DFT results

1. Hg0.25Zn0.75Se0.625Te0.375/Hg0.125Zn0.875S0.4375Te0.5625 on InP(110): HSE06 + SOC E_c(Hg₀.₁₂₅Zn₀.₈₇₅S₀.₄₃₇₅Te₀.₅₆₂₅) - E_c(Hg₀.₂₅Zn₀.₇₅Se₀.₆₂₅Te₀.₃₇₅) 0.352 eV, E_v(Hg₀.₂₅Zn₀.₇₅Se₀.₆₂₅Te₀.₃₇₅) - E_v(Hg₀.₁₂₅Zn₀.₈₇₅S₀.₄₃₇₅Te₀.₅₆₂₅) 0.079 eV, computed band gap E_g of Hg₀.₂₅Zn₀.₇₅Se₀.₆₂₅Te₀.₃₇₅ 1.151 eV, computed band gap E_g of Hg₀.₁₂₅Zn₀.₈₇₅S₀.₄₃₇₅Te₀.₅₆₂₅ 1.582 eV
2. fcc Co(110) on SrAs(10-10): r2SCAN+rVV10 with HSE06 band edges (remark: this method failed a lab check: a barrier's change between two metals on one substrate) electron barrier height -0.12 eV, hole barrier height 0.69 eV
3. GaAs–a-HfO₂ interface: dielectric-dependent PBE0 (remark: a learned potential made the glass; this method failed its lab check) computed E_g (insulator) 6.232 eV
4. Cr₂AlC(0001) on a Ba₂ZnSb₂(010) substrate: r2SCAN+rVV10 (remark: this method failed a lab check: work of separation) work of separation W_sep 1.80 J/m2
5. P63/mmc WS2(0001) on Pnma LaGaO3(110): r2SCAN+rVV10 work of separation W_sep 0.38 J/m2, shortest nearest-neighbour distance across the interface 3.05 Å, interface dipole potential 0.04 eV
6. LaCd(100) on a TaON(111) substrate: r2SCAN+rVV10 (remark: this method failed a lab check: work of separation) work of separation W_sep 2.38 J/m2
7. BAs(110) with a Tl(0001) overlayer: r2SCAN+rVV10 (remark: this method failed its lab check) work of separation W_sep 0.85 J/m2, W_ad (capped at 2γ_metal) 0.85 J/m2, θ_c 36 degrees
8. ZrSi/BeTe(001) metal-semiconductor junction: r2SCAN with HSE06 band edges (remark: this method failed a lab check: a barrier's change between two contacts on one III–V crystal; this method failed a lab check: a barrier's change between two nitrides or other such compounds on Si or Ge) electron barrier height 1.55 eV, hole barrier height 0.85 eV
9. monolayer SnS on TiN(100): r2SCAN+rVV10 unrelaxed separation energy per unit area 0.655 J/m2, interlayer distance 2.977 Å, WF of the contact 2.796 eV, vacuum level change (sheet-covered minus bare surface) 0.517 eV
10. S in place of Si at the interface of TiSi(001) on Si(111), 1.95×10¹⁴ per cm²: r²SCAN (remark: the contact is strongly strained; a lone dopant may differ; an idealized interface; this method failed its lab check) dopant energy on the Si sublattice deep inside TiSi, relative to the primary interface site 1.21 eV
11. NiSb(10-10) on a ScAl₃N₄(010) [wurtzite (11-20)] substrate: r2SCAN+rVV10 shortest nearest-neighbour distance across the interface 2.19 Å, interface dipole potential 1.02 eV
12. GaN–a-Dy₀.₇Hf₀.₃O₁.₆₅ interface: r2SCAN with hybrid band edges (remark: a learned potential made the glass; this method failed a lab check: barrier for electrons; 4f levels left out) electron tunneling barrier 1.445 eV